DFT results

a-InGaZnO (In:Ga:Zn = 1:4:1), Ga atom (bonded to 4 O; 2.69 Å from the defect) at interstitial H (charge -1; as a hydroxyl; nearest metals Ga at 2.4 Å, Ga at 2.7 Å, In at 2.8 Å, In at 3.0 Å and Ga at 3.1 Å)
functional: r2SCAN
remark: such values missed their lab check; a learned potential made the glass; metals trap two of the electrons, and in HSE06 such forms are almost never as stable as charge +1
⁷¹Ga NMR quadrupolar coupling parameter C_Q: -17.8 MHz
η_Q: 0.39

amorphous InGaZnO4, Ga atom (bonded to 4 O; 3.57 Å from the defect) at an O vacancy holding one H (charge -1; as H on metal; the missing O was bonded to 3 In; nearest metals In at 1.7 Å, In at 1.8 Å, In at 2.2 Å, Zn at 3.1 Å and In at 3.2 Å)
functional: r2SCAN
remark: such values missed their lab check; a learned potential made the glass; it may ionize in a larger cell; metals trap two of the electrons, and in HSE06 such forms are almost never as stable as charge +1
⁷¹Ga NMR quadrupolar coupling parameter C_Q: -16.1 MHz
η_Q: 0.35

a-InGaZnO (In:Ga:Zn = 1:2:1), Ga atom (bonded to 5 O at 1.84 to 2.14 Å), defect-free, melt-quenched sample 7
functional: HSE06 on r²SCAN geometries
remark: such values missed their lab check; a learned potential made the glass
⁷¹Ga NMR quadrupolar coupling parameter C_Q: 15.3 MHz

amorphous Ga-Zn-O with Ga:Zn = 1:1, Ga atom (bonded to 4 O at 1.82 to 1.89 Å), defect-free, melt-quenched sample 8
functional: r2SCAN
remark: such values missed their lab check; a learned potential made the glass
⁷¹Ga NMR quadrupolar coupling parameter C_Q: 18.5 MHz
η_Q: 0.88

a-InGaZnO (In:Ga:Zn = 3:2:1), Ga atom (bonded to 5 O; 2.93 Å from the defect) at interstitial H (charge +1; as a hydroxyl; nearest metals Ga at 2.5 Å, In at 2.6 Å, Ga at 2.6 Å, In at 2.7 Å and In at 2.8 Å)
functional: LAK on r²SCAN geometries
remark: such values missed their lab check; a learned potential made the glass
⁷¹Ga NMR quadrupolar coupling parameter C_Q: 19.3 MHz

amorphous In-Ga-O with In:Ga = 3:1, Ga atom (bonded to 4 O; 3.59 Å from the defect) at two interstitial H from a split H2 (charge 0; as one H on metal and a hydroxyl; the metals nearest to either H are In at 1.9 Å, In at 2.4 Å, Ga at 2.4 Å, In at 2.5 Å and In at 2.9 Å)
functional: LAK on r²SCAN geometries
remark: such values missed their lab check; a learned potential made the glass; the sign means little, as η is near 1
⁷¹Ga NMR quadrupolar coupling parameter C_Q: 20.6 MHz

amorphous Ga-Zn-O with Ga:Zn = 2:1, Ga atom (neighbours O at 1.81, 1.83 and 1.96 Å; H at 1.68 Å; nearest metal Ga at 2.85 Å; 1.68 Å from the defect) at an O vacancy holding two H (charge +2; as one H on metal and a hydroxyl; the missing O was bonded to 2 Ga and 1 Zn; nearest metals Ga at 1.8 Å, Ga at 1.9 Å, Zn at 3.2 Å, Ga at 3.4 Å and Ga at 3.5 Å)
functional: r2SCAN
remark: such values missed their lab check; a learned potential made the glass
⁷¹Ga NMR quadrupolar coupling parameter C_Q: -24.8 MHz
η_Q: 0.77

a-InGaZnO (In:Ga:Zn = 1:3:2), Ga atom (bonded to 4 O; 3.77 Å from the defect) at an O vacancy (charge 0; the missing O was bonded to 2 Ga and 1 Zn; nearest metals Ga at 1.7 Å, Ga at 1.7 Å, Zn at 2.8 Å, Ga at 3.2 Å and Ga at 3.3 Å)
functional: HSE06 on r²SCAN geometries
remark: such values missed their lab check; a learned potential made the glass
⁷¹Ga NMR quadrupolar coupling parameter C_Q: -7.4 MHz